Simulation summary

When gaseous SiCl2I2⁻ (doublet, anion of: dichlorodiiodosilane) is calculated with ωB97X-D3(BJ), the Si-Cl distance (center to ligand) is 2.103 Å, the Si-I distance (center to ligand) is 2.646 Å, the Cl-Si-Cl angle is 103 degrees, the Cl-Si-I angle is 100 degrees and the I-Si-I angle is 148 degrees.

When the gas-phase reaction MoOCl4 + SiH(OSiH3)3 → MoH(O)Cl3 + SiCl(OSiH3)3 (second reactant: a molecular model of a hydride; surface modeled: silica) is calculated with ωB97X-D3(BJ), the Si-Cl distance (new bond in the second product) is 2.06 Å, the Si-Cl Mayer bond order (new bond in the second product) is 1.12 and the Hirshfeld charge on the Si at the reaction site in the second product is 0.57 e.

When the reaction of MoO2Cl2 with Si2Cl6 to form MoO2(SiCl3)Cl and SiCl4 in the gas phase is calculated with ωB97X-D3(BJ), the Si-Cl distance (new bond in the second product) is 2.02 Å, the Si-Cl Mayer bond order (new bond in the second product) is 1.25 and the Hirshfeld charge on the Si in the second product is 0.34 e.

We ran ωB97X-D3(BJ) on the product-side complex on the gas-phase ligand-exchange pathway from RuCl2(CO)3 + Si2H6 to RuHCl(CO)3 + SiH3SiH2Cl (singlet) and found that its Si-Cl distance (bond that the reaction forms) is 2.14 Å and its Si-Cl Mayer bond order (bond that the reaction forms) is 0.87.

We ran ωB97X-D3(BJ) on the ligand-exchange pathway from SiH2Cl2 + Zn(C2H5)2 to SiH2ClCH2CH3 + Zn(C2H5)Cl in the gas phase and found that its Si-Cl distance (reacting bond in the first reactant) is 2.04 Å, its Si-Cl Mayer bond order (reacting bond in the first reactant) is 1.18, its Hirshfeld charge on the Si in the first reactant is 0.35 e, its Zn-C distance (reacting bond in the second reactant) is 1.96 Å, its Zn-C Mayer bond order (reacting bond in the second reactant) is 0.97 and its Hirshfeld charge on the Zn in the second reactant is 0.48 e.

When the gas-phase reaction SiCl3(CH2CH2CH3) + cyclo[NHSiH2NHSiH2] → SiCl2(CH2CH2CH3)(NHSiH2NHSiH2Cl) (second reactant: a molecular model of a silazane ring of two Si; surface modeled: silicon nitride) is calculated with ωB97X-D3(BJ), the Si-Cl distance (broken bond, in the product) is 4.93 Å, the Si-Cl Mayer bond order (broken bond, in the product) is 0.00, the Si-N distance (new bond in the product) is 1.71 Å, the Si-N Mayer bond order (new bond in the product) is 1.19, the Si-Cl distance (new bond in the product) is 2.07 Å and the Si-Cl Mayer bond order (new bond in the product) is 1.10.

When the activated complex through which RhCl(CO)2 and SiH(CH3)3 exchange ligands in the gas phase to form RhH(CO)2 and SiCl(CH3)3 (singlet path, step 1 of 2) is calculated with ωB97X-D3(BJ), the Si-Cl distance (bond that the reaction forms) is 3.23 Å and the Si-Cl Mayer bond order (bond that the reaction forms) is 0.03.

When the transition state of the gas-phase reaction TiCl4 + cyclo[CH2SiH2CH2SiH2] → Ti(CH2SiH2CH2SiH2Cl)Cl3 (singlet path; second reactant: a molecular model of a carbosilane ring of two Si; surface modeled: a low-k organosilicate) is calculated with ωB97X-D3(BJ) (remark: another of the model's groups binds in the highest saddle, which may lie too low), the Si-Cl distance (forming bond) is 2.41 Å and the Si-Cl Mayer bond order (forming bond) is 0.54.

We ran ωB97X-D3(BJ) on the prereaction complex for gas-phase formation of SiHCl2N(CH3)2 and HCl from SiHCl3 and HN(CH3)2 by protonolysis (singlet) and found that its Si-Cl distance (bond that the reaction breaks) is 2.07 Å, its Si-Cl Mayer bond order (bond that the reaction breaks) is 1.09, its H-N distance (bond that the reaction breaks) is 1.02 Å, its H-N Mayer bond order (bond that the reaction breaks) is 0.94, its Si-N distance (bond that the reaction forms) is 2.17 Å and its Si-N Mayer bond order (bond that the reaction forms) is 0.49.

We ran B3LYP-D4/C-PCM on the intermediate in the aqueous cleavage of the Si-Cl bond of SiCl2(OH)-Cl by F⁻ (3 further explicit waters, etchant at 1 mol/L, associative path; at this point: adduct) and found that its Si-Cl distance (bond to the leaving group) is 2.286 Å, its Si-F distance (new bond) is 1.627 Å and its angle between the new bond and the bond to the leaving group is 87 degrees.

We ran B3LYP-D4/C-PCM on the intermediate in the aqueous cleavage of the Si-Cl bond of Si(OH)3-Cl by F⁻ (3 further explicit waters, etchant at 1 mol/L, associative path; at this point: adduct) and found that its Si-Cl distance (bond to the leaving group) is 2.440 Å, its Si-F distance (new bond) is 1.710 Å and its angle between the new bond and the bond to the leaving group is 176 degrees.

We ran ωB97X-D3(BJ) on the product complex of the gas-phase ligand exchange SiH2Cl2 + AlI3 → SiH2ClI + AlClI2 (singlet) and found that its Si-Cl distance (bond that the reaction breaks) is 3.34 Å, its Si-Cl Mayer bond order (bond that the reaction breaks) is 0.07, its Al-I distance (bond that the reaction breaks) is 2.73 Å, its Al-I Mayer bond order (bond that the reaction breaks) is 0.51, its Si-I distance (bond that the reaction forms) is 2.47 Å and its Si-I Mayer bond order (bond that the reaction forms) is 1.00.

When gaseous SiCl3(dmae) (dmae: 2-dimethylaminoethoxo) is calculated with PBE0-D3(BJ), the Si-Cl distance (centre to ligand) is 2.036 Å, the Si-O distance (centre to ligand) is 1.607 Å, the Si-N distance (centre to ligand) is 3.162 Å, the intrinsic atomic orbital charge on the central Si is 1.31 e and the Bader charge on the central Si is 3.06 e.

We ran ωB97X-D3(BJ) on the transition state of the gas-phase ligand exchange SiCl4 + SiH2Cl2 → SiHCl3 + SiHCl3 (singlet path) and found that its Si-Cl distance (breaking bond) is 2.29 Å, its Si-Cl Mayer bond order (breaking bond) is 0.67, its Si-H distance (breaking bond) is 1.70 Å, its Si-H Mayer bond order (breaking bond) is 0.41, its Si-H distance (forming bond) is 1.60 Å and its Si-H Mayer bond order (forming bond) is 0.54.

When gaseous SiCl2(NHMe2)⁺ (doublet, cation of: dichloro(dimethylamine)silicon) is calculated with ωB97X-D3(BJ), the Si-Cl distance (center to ligand) is 2.007 Å, the Si-N distance is 1.886 Å, the Cl-Si-Cl angle is 115 degrees, the smallest Cl-Si-N angle is 104 degrees and the largest Cl-Si-N angle is 105 degrees.

When the HfCl4···SiH(NH2)3 reactant complex on the gas-phase pathway to HfHCl3 + SiCl(NH2)3 (singlet; second reactant: a molecular model of a hydride on nitride; surface modeled: silicon nitride) is calculated with ωB97X-D3(BJ), the Si-Cl distance (bond that the reaction forms) is 3.29 Å and the Si-Cl Mayer bond order (bond that the reaction forms) is 0.04.